Calculated properties

CuHg<sub>2</sub>BSe<sub>4</sub> (I-4, No. 82) was studied in Boltzmann equation in r²SCAN, where its ratio of coherence conductivity κ<sub>c</sub> to total lattice thermal conductivity κ<sub>L</sub> at 300 K (BTE with the r2SCAN functional) equals 14.52 % and its mean phonon Γ/ω at 300 K (r2SCAN BTE) equals 4.50 %.
MgMnO<sub>3</sub> ilmenite was studied in Boltzmann equation in r²SCAN, where its ratio of coherence conductivity κ<sub>c</sub> to total lattice thermal conductivity κ<sub>L</sub> at 300 K (BTE with the r2SCAN functional) equals 1.48 % and its mean relative phonon linewidth at 300 K (r2SCAN) equals 0.8 %.
gamma-calcium orthogermanate was studied in Boltzmann equation in r²SCAN, where its ratio of coherence conductivity κ<sub>c</sub> to total lattice thermal conductivity κ<sub>L</sub> at 300 K (BTE with the r2SCAN functional) equals 5.51 %, its lattice thermal conductivity anisotropy ratio κ<sub>max</sub>/κ<sub>min</sub> at 300 K (BTE, r2SCAN) equals 1.52, its lowest directional κ<sub>L</sub> at 300 K (r2SCAN, phonon BTE) equals 5.31 W/(m K), its mean phonon Γ/ω at 300 K (r2SCAN BTE) equals 1.57 % and its average lattice thermal conductivity at 300 K (r2SCAN) equals 7.09 W/(m K). Experiment gives Ca2GeO4 (cunyite, Pnma) a thermal conductivity of 0.03 W/(cm K) (298 K, Cr4+-doped laser crystal).
Ca3GaAs3 (Pnma) was studied in Boltzmann equation in r²SCAN, where its ratio of coherence conductivity κ<sub>c</sub> to total lattice thermal conductivity κ<sub>L</sub> at 300 K (BTE with the r2SCAN functional) equals 12.35 %, its lattice thermal conductivity anisotropy ratio κ<sub>max</sub>/κ<sub>min</sub> at 300 K (BTE, r2SCAN) equals 2.38, its lowest directional κ<sub>L</sub> at 300 K (r2SCAN, phonon BTE) equals 1.29 W/(m K), its mean relative phonon linewidth at 300 K (r2SCAN) equals 1.5 % and its average lattice thermal conductivity at 300 K from the Boltzmann transport equation with r2SCAN equals 1.95 W/(m K).
Within Boltzmann equation in r²SCAN, spinel ZnIn2O4 (Fd-3m) is found to have a ratio of coherence conductivity κ<sub>c</sub> to total lattice thermal conductivity κ<sub>L</sub> at 300 K (BTE with the r2SCAN functional) of 2.38 %, a lattice thermal conductivity anisotropy ratio κ<sub>max</sub>/κ<sub>min</sub> at 300 K (BTE, r2SCAN) of 1.00, a lowest directional κ<sub>L</sub> at 300 K (r2SCAN, phonon BTE) of 18.20 W/(m K), a mean phonon Γ/ω at 300 K (r2SCAN BTE) of 1.50 % and an average lattice thermal conductivity at 300 K (r2SCAN) of 18.2 W/(m K).
LaCrTeO6 (P-31c) was studied in Boltzmann equation in r²SCAN, where its ratio of coherence conductivity κ<sub>c</sub> to total lattice thermal conductivity κ<sub>L</sub> at 300 K (BTE with the r2SCAN functional) equals 3.70 % and its mean phonon Γ/ω at 300 K (r2SCAN BTE) equals 0.95 %.
Sr<sub>3</sub>Ga<sub>2</sub>N<sub>4</sub> (Pnna, No. 52) was studied in Boltzmann equation in r²SCAN, where its ratio of coherence conductivity κ<sub>c</sub> to total lattice thermal conductivity κ<sub>L</sub> at 300 K (BTE with the r2SCAN functional) equals 17.27 %, its lattice thermal conductivity anisotropy ratio κ<sub>max</sub>/κ<sub>min</sub> at 300 K (BTE, r2SCAN) equals 1.42, its r2SCAN phonon thermal conductivity κ<sub>ph</sub> in the direction of poorest heat conduction at 300 K equals 2.21 W/(m K), its mean phonon Γ/ω at 300 K (r2SCAN BTE) equals 2.38 % and its average lattice thermal conductivity at 300 K from the Boltzmann transport equation with r2SCAN equals 2.68 W/(m K).
Hg<sub>2</sub>SnSiP<sub>4</sub> (I-4, No. 82) was studied in Boltzmann equation in r²SCAN, where its ratio of coherence conductivity κ<sub>c</sub> to total lattice thermal conductivity κ<sub>L</sub> at 300 K (BTE with the r2SCAN functional) equals 2.84 %, its lattice thermal conductivity anisotropy ratio κ<sub>max</sub>/κ<sub>min</sub> at 300 K (BTE, r2SCAN) equals 1.22, its lowest directional κ<sub>L</sub> at 300 K (r2SCAN, phonon BTE) equals 1.74 W/(m K), its mean phonon Γ/ω at 300 K (r2SCAN BTE) equals 1.41 % and its average lattice thermal conductivity at 300 K (r2SCAN) equals 2 W/(m K).
Within Boltzmann equation in r²SCAN, stannite Cu2ZnSiTe4 (I-42m) is found to have a ratio of coherence conductivity κ<sub>c</sub> to total lattice thermal conductivity κ<sub>L</sub> at 300 K (BTE with the r2SCAN functional) of 1.37 %, a lattice thermal conductivity anisotropy ratio κ<sub>max</sub>/κ<sub>min</sub> at 300 K (BTE, r2SCAN) of 1.27, a lowest directional κ<sub>L</sub> at 300 K (r2SCAN, phonon BTE) of 7.32 W/(m K), a mean relative phonon linewidth at 300 K (r2SCAN) of 1.0 % and an average lattice thermal conductivity at 300 K (r2SCAN) of 8.63 W/(m K).
MnZr<sub>2</sub>Se<sub>4</sub> (C2/m, No. 12) was studied in Boltzmann equation in r²SCAN, where its ratio of coherence conductivity κ<sub>c</sub> to total lattice thermal conductivity κ<sub>L</sub> at 300 K (BTE with the r2SCAN functional) equals 4.59 % and its mean relative phonon linewidth at 300 K (r2SCAN) equals 1.8 %.
Within Boltzmann equation in r²SCAN, rhombohedral BaTiO3 (R3m) is found to have a ratio of coherence conductivity κ<sub>c</sub> to total lattice thermal conductivity κ<sub>L</sub> at 300 K (BTE with the r2SCAN functional) of 5.33 %, a lattice thermal conductivity anisotropy ratio κ<sub>max</sub>/κ<sub>min</sub> at 300 K (BTE, r2SCAN) of 1.08, a lowest directional κ<sub>L</sub> at 300 K (r2SCAN, phonon BTE) of 6.95 W/(m K), a mean phonon Γ/ω at 300 K (r2SCAN BTE) of 2.52 % and an average lattice thermal conductivity at 300 K (r2SCAN) of 7.34 W/(m K). Experiment gives BaTiO3 (P4mm) a thermal conductivity of 6.2 W/(m K) (300 K).
Within Boltzmann equation in r²SCAN, Zn2GeO4 (Pnma) is found to have a ratio of coherence conductivity κ<sub>c</sub> to total lattice thermal conductivity κ<sub>L</sub> at 300 K (BTE with the r2SCAN functional) of 2.15 %, a κ<sub>L</sub>,max/κ<sub>L</sub>,min (r2SCAN, 300 K) of 1.49, a r2SCAN phonon thermal conductivity κ<sub>ph</sub> in the direction of poorest heat conduction at 300 K of 7.93 W/(m K), a mean relative phonon linewidth at 300 K (r2SCAN) of 1.3 % and an average lattice thermal conductivity at 300 K from the Boltzmann transport equation with r2SCAN of 10.08 W/(m K).